Calculated properties

crystal  space group  case  theory  result
BeZn4SeTe4  Imm2, #44  (100) plane strained biaxially by +1%  DFT (PBEsol)  lowest optical-branch frequency at the BZ center (negative for an imaginary mode) 44.21 1/cm
Al3B2As5  Imm2, #44  (100) plane strained biaxially by +1.5%  DFT (PBEsol)  lowest optical-branch frequency at the BZ center (negative for an imaginary mode) 73.59 1/cm
L12 Fe3Ge  -  -1% [111] uniaxial strain  DFT (r2SCAN)  lowest optical-branch frequency at the BZ center (negative for an imaginary mode) 195.6 1/cm
In5P2As3  R3m, #160  -  PET-MAD-S 1.6 (machine-learned potential)  lowest optical-branch frequency at the BZ center (negative for an imaginary mode) 32.17 1/cm; average lattice thermal conductivity at 300 K 25.28 W/m·K; lattice thermal conductivity perpendicular to the c axis at 300 K 26.62 W/m·K; c-axis κ_lat at 300 K 22.61 W/m·K; Tr(κL)/3 at 300 K with zero isotopic mass variance 25.33 W/m·K
MgAg2Al2  C2/m, #12  +3.6% biaxial strain in (001), no Poisson relaxation  PET-MAD-S 1.6 (machine-learned potential)  lowest optical-branch frequency at the BZ center (negative for an imaginary mode) 62.47 1/cm
AgGePSe  R3m  -  DFT (PBEsol)  lowest optical-branch frequency at the BZ center (negative for an imaginary mode) 31.42 1/cm
PbSn5Se6  C2/m, #12  [001], [010] shear strain component = +1.2%  PET-OMat-S (machine-learned potential)  lowest optical-branch frequency at the BZ center (negative for an imaginary mode) -39.27 1/cm
MoB2  Pmmn, #59  -  MACE-MPA-0 (machine-learned potential)  lowest optical-branch frequency at the BZ center (negative for an imaginary mode) 161.2 1/cm
Ta2CrMn  P4/mmm, #123  -  HISS  lowest optical-branch frequency at the BZ center (negative for an imaginary mode) -210.8 1/cm
Sc2IrCu  Fm-3m, #225  (110) plane strained biaxially by +0.8%  DFT (r2SCAN)  lowest optical-branch frequency at the BZ center (negative for an imaginary mode) 98.57 1/cm
Na2MgHgF6  R3, #146  -0.5% [1-100] uniaxial strain  DFT (PBEsol)  lowest optical-branch frequency at the BZ center (negative for an imaginary mode) 103.5 1/cm; direction-averaged optical dielectric constant 2.355; mean long-wavelength refractive index 1.535
LiScC  F-43m, #216  -2% [111] uniaxial strain  DFT (PBEsol)  lowest optical-branch frequency at the BZ center (negative for an imaginary mode) 467.0 1/cm
Zr2AgAuZn2  P-6m2, #187  7.5 GPa  DFT (PBEsol)  lowest optical-branch frequency at the BZ center (negative for an imaginary mode) 87.45 1/cm
ZnO  F-43m, #216  -2.4% [110] uniaxial strain  hybrid DFT (HSE06)  lowest optical-branch frequency at the BZ center (negative for an imaginary mode) 386.4 1/cm
La6Te4SO  C2/m  -  DFT (r2SCAN)  lowest optical-branch frequency at the BZ center (negative for an imaginary mode) 49.91 1/cm
Hf2InO  R3m, #160  -  DFT (PBEsol)  lowest optical-branch frequency at the BZ center (negative for an imaginary mode) 62.95 1/cm
VPd2Au  P4/mmm, #123  -1.5% [100] uniaxial strain  SevenNet-0 (machine-learned potential)  lowest optical-branch frequency at the BZ center (negative for an imaginary mode) 68.89 1/cm
Ga2ZnSnN4  Pm  -  MACE-MPA-0+D3(BJ) (machine-learned potential)  lowest optical-branch frequency at the BZ center (negative for an imaginary mode) 99.90 1/cm
ZnNS3  C2/m, #12  -  HSE06+D3(BJ)  lowest optical-branch frequency at the BZ center (negative for an imaginary mode) -69.23 1/cm
Hf3Ti2In  Cmmm  -  DFT (PBEsol)  lowest optical-branch frequency at the BZ center (negative for an imaginary mode) 97.63 1/cm
PbGe2S2Se  Cmc21  on the lattice of PbSn2S2Se  PET-MAD-S 1.6 (machine-learned potential)  lowest optical-branch frequency at the BZ center (negative for an imaginary mode) 34.59 1/cm
YPd2Al3  P6/mmm, #191  +3% biaxial strain in (10-10), no Poisson relaxation  hybrid DFT (HSE06)  lowest optical-branch frequency at the BZ center (negative for an imaginary mode) 110.5 1/cm
GaAl3BAs5  R3m, #160  (0001) plane strained biaxially by +1.5%  PET-MAD-S 1.6 (machine-learned potential)  lowest optical-branch frequency at the BZ center (negative for an imaginary mode) 50.03 1/cm
BeZn4S5  I-4m2, #119  (001) plane strained biaxially by -1.2%  PET-OMAD-S+D3(BJ) (machine-learned potential)  lowest optical-branch frequency at the BZ center (negative for an imaginary mode) 69.57 1/cm